DFT results

- α-Zr (P63/mmc): DFT-r2SCAN linear thermal expansion coefficient α_a at 300 K 5.5 ppm/°C, linear thermal expansion coefficient α_b at 300 K 5.5 ppm/°C, c-axis CTE at 300 K 7.2 ppm/°C [measured: linear thermal expansion coefficient 5.7 10⁻⁶/K (α, single crystal, in the basal plane), linear thermal expansion coefficient 6.389 10⁻⁶/K (α, hcp (A3), along c, 293 K, Hf content below 0.01%)]
- CdSiP2 (I-42d): DFT-r2SCAN average electronic permittivity ε_el 9.60, isotropic average of the static dielectric tensor 12.2, mean polar optical phonon energy 41 meV, mean phonon frequency 33 meV
- AuCuY₂O₄ (P6̄m2): DFT-r2SCAN largest longitudinal component of the piezoelectric stress tensor in any direction 0.06 C/m², maximum d_33 over all directions 0.5 pC/N, largest piezoelectric shear constant d 0.9 pC/N, hydrostatic piezoelectric strain coefficient (magnitude) 0.0 pC/N, max. longitudinal piezo voltage constant g 4.6 mV m/N, max. coupling kt² 0.0 %
- Ga₂CuAgO₄ (P6̄m2): r2SCAN with spin–orbit coupling (remark: The undoped crystal's own electrons and holes change the coefficient by 10 μV/K or more up to 10¹⁹ per cm³ at 600 K and up to 10²⁰ at 900 K, and the second set's often at heavier doping and lower temperature too. Those values, of which some even have their sign reversed, hang on the gap, and on giving electrons and holes the same relaxation time. r2SCAN usually makes a gap too narrow. HSE06 gives these bands a gap of 1.64 eV) relaxation-time-normalized electrical conductivity of the undoped crystal at 600 K 0.041 ×10¹⁸ per Ω m s, relaxation-time-normalized electrical conductivity of the undoped crystal at 900 K 0.44 ×10¹⁸ per Ω m s
- CuMgP (Pnma): DFT-r2SCAN single-axis rms displacement u_rms (Mg, 298 K) 0.094 Å, single-axis rms displacement u_rms (Cu, 298 K) 0.105 Å, single-axis rms displacement u_rms (P, 298 K) 0.077 Å
- Ba₄RbSb₃O (I4/mcm), n-type carriers: HSE06 with spin–orbit coupling thermoelectric power (TEP) at 600 K with doping of 1e+18 per cubic centimetre -740 uV/K, thermoelectric power (TEP) at 600 K with doping of 1e+19 per cubic centimetre -542 uV/K, thermoelectric power (TEP) at 600 K with doping of 1e+20 per cubic centimetre -342 uV/K, thermoelectric power (TEP) at 600 K with doping of 1e+21 per cubic centimetre -134 uV/K
- rubidium permanganate (RbMnO₄) (Pnma), n-type carriers: r2SCAN with spin–orbit coupling (remark: The electrons are so heavy that they may hop rather than move in bands, which the calculation assumes) thermoelectric power (TEP) at 300 K with doping of 1e+18 per cubic centimetre -726 uV/K, thermoelectric power (TEP) at 300 K with doping of 1e+19 per cubic centimetre -528 uV/K, thermoelectric power (TEP) at 300 K with doping of 1e+20 per cubic centimetre -335 uV/K, thermoelectric power (TEP) at 300 K with doping of 1e+21 per cubic centimetre -166 uV/K
- BaZnOTe (P63mc): r2SCAN+rVV10 and r2SCAN k²_max (thickness-shear mode) 1.8 %, maximum e_31,f 0.19 C/m², max. energy harvesting FoM 0.37 GPa